DFT results

formula, space group, system, theory, remark, result, measured
VOCl2Br, "C2/m, monoclinic", -, r²SCAN+D3(BJ), doubtful, effective mass of electrons 2.11 m0, -
Nb3V3C2N4, P3m1, -, DFT (PBEsol), -, bulk elastic modulus 308 GPa, -
YLi2RbCl6, "R-3, rhombohedral", +5.4% shear strain between [0001] and [1-100], DFT (PBEsol), without LO-TO splitting, maximum zone-center phonon frequency (no LO-TO splitting) 323 cm⁻¹, -
ordered GaP0.75As0.25, "P3m1, trigonal", -1% biaxial strain in the (11-20) plane, r2SCAN meta-GGA, -, E_strain 2.471 meV atom⁻¹; average in-plane stress (σxx + σyy)/2 (tensile > 0) -1.916 GPa, -
NiAg2GeS4, "I-4, tetragonal", -, AM05, -, magnetic moment per atom 0.23 μB/atom, -
SiAsS, P-1, +1.2% uniaxial strain along [100], HSE06+D3, without LO-TO splitting, maximum zone-center phonon frequency (no LO-TO splitting) 557 cm⁻¹, -
AlGa3PAs3, "Pmm2, orthorhombic", -3% biaxial strain in the (001) plane, r2SCAN meta-GGA, -, E_strain 17.21 meV atom⁻¹; average in-plane stress (σxx + σyy)/2 (tensile > 0) -4.308 GPa, -
Sc3Ru2Au, Cmmm, -, DFT (PBEsol), -, lowest zone-center optical phonon frequency (negative if imaginary) 89.27 cm⁻¹; electron-phonon coupling constant λ 0.095; electron mean free path (EMFP) at 300 K 32.95 nm, -
L21 AlCu2Ti, -, +0.8% biaxial strain in the (001) plane, DFT-LDA, -, mean density of states in a window of roughly ±0.2 eV centred on EF 0.408 states/eV per atom; average electron speed at the Fermi level 5.093 10⁵ m/s; E_strain 0.608 meV atom⁻¹; average in-plane stress (σxx + σyy)/2 (tensile > 0) 1.091 GPa, -
Ni2SrSb2, "P-3m1, trigonal", -, PET-OMat-S (machine-learned potential), -, second-order elastic constant C44 10.29 GPa; isotropic Poisson ratio (VRH) 0.367; isotropic aggregate VP 3.714 km s⁻¹; transverse elastic wave velocity in the polycrystal 1.700 km s⁻¹; Debye temperature ΘD from the average sound velocity 198.3 K, -
SrLa2Zn3, P4/mmm, -, r2SCAN meta-GGA, -, ρ 5.673 g/cm³; nearest-neighbor distance averaged over all atoms 3.256 angstrom; lattice parameter a 3.804 angstrom; lattice parameter c 11.36 angstrom; mean bond length between the Sr site and its 8 nearest neighbours 3.405 angstrom, -
ThCr2Si2-type Co2SrSi2, -, -1% biaxial strain in the (001) plane, DFT (PBEsol), -, computed E_gap 0.00 eV, -
CdRb2F4, "I4/mmm, tetragonal", +0.8% biaxial strain in the (001) plane, r²SCAN+D3(BJ)-ATM, -, cell volume per atom 19.3 A^3/atom, -
CoSi, "Pnma, orthorhombic", +1.2% biaxial strain in the (001) plane, MACE-MPA-0 (machine-learned potential), -, lowest zone-center optical phonon frequency (negative if imaginary) 156.9 cm⁻¹, -
MgLi2GeS2Se2, "C2, monoclinic", -, HSE06 hybrid DFT, doubtful, effective mass of electrons 0.31 m0, -
CdIn2PbCl6, R3, -, vdW-DF, -, ΔHf -1.35 eV per atom, -
Ca2NaSbO, "P4/mmm, tetragonal", -, MACE-MPA-0+D3(BJ) (machine-learned potential), -, second-order elastic constant C44 43.57 GPa; isotropic Poisson ratio (VRH) 0.207; isotropic aggregate VP 5.610 km s⁻¹; transverse elastic wave velocity in the polycrystal 3.410 km s⁻¹; Debye temperature ΘD from the average sound velocity 406.6 K, -
O, Cmcm, at 6 GPa, HSE06+D3, -, computed E_gap 1.96 eV, -
La2S3, "C2/c, monoclinic", -, HISS+SOC, -, computed smallest direct gap 3.389 eV, "La2S3 (γ, Th3P4-defect structure, I-43d): optical gap = 2.9 eV"
CdAu2Sn, Pm, -, DFT (PBEsol), -, bulk elastic modulus 93 GPa, -
ZnGaInO4, "R3m, rhombohedral", -1.5% uniaxial strain along [11-20], LC-ωPBE, -, computed E_gap 8.45 eV, unstrained ZnGaInO4 (phase not stated): band gap = 3.4 eV
Al2B3N5, "Imm2, orthorhombic", at 9 GPa, r2SCAN meta-GGA, -, "lowest zone-center optical phonon frequency (negative if imaginary) 257.0 cm⁻¹; average lattice thermal conductivity at 300 K 124.2 W/(m·K); isotopically pure lattice thermal conductivity κ_pure at 300 K, averaged over x, y and z 129.5 W/(m·K)", -
6H-ZnS, "P6_3mc, hexagonal", at 3 GPa, r2SCAN meta-GGA, -, volume change -3.473 %, -
Zn2HgMgS4, "P-4m2, tetragonal", -, HSE06 hybrid DFT, without LO-TO splitting, maximum zone-center phonon frequency (no LO-TO splitting) 382 cm⁻¹, -
Ti4CN3, "Pmmm, orthorhombic", on the lattice of Hf4CN3, r2SCAN meta-GGA, -, mean density of states in a window of roughly ±0.2 eV centred on EF 0.510 states/eV per atom, -
RhRuReGe, "F-43m, cubic", -, DFT (PBEsol), -, ρ 13.61 g/cm³; nearest-neighbor distance averaged over all atoms 2.637 angstrom; lattice parameter a 6.090 angstrom; mean bond length between the Re site and its 8 nearest neighbours 2.637 angstrom, -
Al6P2As3Sb, "P-4m2, tetragonal", -, r²SCAN+D3(BJ)-ATM+SOC, -, cell volume per atom 22.8 A^3/atom, -
HfAgCsF6, "P312, trigonal", +2.25% shear strain between [1-100] and [11-20], r2SCAN meta-GGA, without LO-TO splitting, maximum zone-center phonon frequency (no LO-TO splitting) 577 cm⁻¹, -
rock-salt LaO, Fm-3m, +3% biaxial strain in the (001) plane, r2SCAN meta-GGA, -, ρ 7.218 g/cm³; nearest-neighbor distance averaged over all atoms 2.534 angstrom; distance from oxygen to the closest atom in its first coordination shell 2.534 angstrom; longest O–X distance (X = first-shell neighbor) 2.652 angstrom; εzz (z normal to the (001) plane) -1.548 %, -
Co2N, "Pnnm, orthorhombic", -, PBEsol+DMFT, -, largest local d moment surviving at long times in the paramagnet 0.305 μB; instantaneous d-shell moment (maximum over sites) 1.548 μB; m*/m_band 1.658, -
Pt2Mo, "Immm, orthorhombic", -1% uniaxial strain along [100], r2SCAN meta-GGA, -, mean density of states in a window of roughly ±0.2 eV centred on EF 0.596 states/eV per atom; average electron speed at the Fermi level 5.438 10⁵ m/s; E_strain 1.768 meV atom⁻¹; uniaxial stress (tension positive) -3.965 GPa, -
ordered In0.5Ga1.5Te5, "Cm, monoclinic", -, rVV10, doubtful, effective mass of electrons 0.17 m0, -